Calculated properties

Crystal  Space group  Theory  Remark  Result
tetragonal BaMgAg5P2  P4/mmm, tetragonal  GGA-PBEsol  doubtful  density of states N(E) averaged over approximately EF ± 0.2 eV 0.288 states/eV per atom
tetragonal Co2PdSi2  P4/mbm, tetragonal  GGA-PBEsol  -  volume per atom 11.5 Å^3/atom
rhombohedral Sc2FeCo3  R-3m, rhombohedral  LDA  doubtful  volume per atom 12.5 Å^3/atom
hexagonal ZrPdGe  P-6m2, hexagonal  PET-OMAD-S (machine-learned potential)  without LO-TO splitting  highest Γ-point phonon frequency 246 cm⁻¹